Simulation summary

| formula | system | theory | remark | result |
|---|---|---|---|---|
| gaseous AlH2(iPr-amd) | 10 Pa in 100 Pa of N2, iPr-amd: N,N'-diisopropylacetamidinate | unimolecular rate theory on r²SCAN-D4//PBE0-D3(BJ) | the same calculation in ωB97M-V missed its lab check on main-group rates; a structure keeps a stray imaginary mode | log10 of an upper bound on the total one-step unimolecular decomposition rate in s⁻¹ at 400 °C -1.9 |
| gaseous Ni(PF3)4 | 10 Pa in 100 Pa N₂ | unimolecular rate theory on ωB97M(2)//PBE0-D3(BJ) | the same calculation in ωB97M-V missed its lab check on main-group rates | log10 of an upper bound on the total one-step unimolecular decomposition rate in s⁻¹ at 100 °C -6.4; log10 of an upper bound on the total one-step unimolecular decomposition rate in s⁻¹ at 200 °C -0.8; log10 of an upper bound on the total one-step unimolecular decomposition rate in s⁻¹ at 300 °C 2.8; log10 of an upper bound on the total one-step unimolecular decomposition rate in s⁻¹ at 400 °C 5.3 |
| gaseous CH3C(CH3)NCHCH2 | 10 Pa in 100 Pa of N2 | unimolecular rate theory on PBE0-D3(BJ) | the same calculation in ωB97M-V missed its lab check on main-group rates; faster routes may be missing | log10 of an upper bound on the total one-step unimolecular decomposition rate in s⁻¹ at 100 °C -31.1; log10 of an upper bound on the total one-step unimolecular decomposition rate in s⁻¹ at 200 °C -20.5; log10 of an upper bound on the total one-step unimolecular decomposition rate in s⁻¹ at 300 °C -13.6; log10 of an upper bound on the total one-step unimolecular decomposition rate in s⁻¹ at 400 °C -8.6; T at which k_uni,max = 0.01 s⁻¹ (upper bound, all one-step unimolecular decomposition channels) 605 °C |
| gaseous HfCpCl3 | 10 Pa in 100 Pa of N2 | unimolecular rate theory on ωB97M(2)//PBE0-D3(BJ) | the same calculation in ωB97M-V missed its lab check on main-group rates | log10 of an upper bound on the total one-step unimolecular decomposition rate in s⁻¹ at 100 °C -43.6; log10 of an upper bound on the total one-step unimolecular decomposition rate in s⁻¹ at 200 °C -30.4; log10 of an upper bound on the total one-step unimolecular decomposition rate in s⁻¹ at 300 °C -21.8; log10 of an upper bound on the total one-step unimolecular decomposition rate in s⁻¹ at 400 °C -15.7 |